According to r2SCAN, an atomically thin sheet of zirconium tin telluride ZrSnTe10 (remark: doubtful: it includes the strain energy of another functional's geometry) has an energy of mixing from ZrTe5 and SnTe5 as such sheets of 18.52 meV/atom.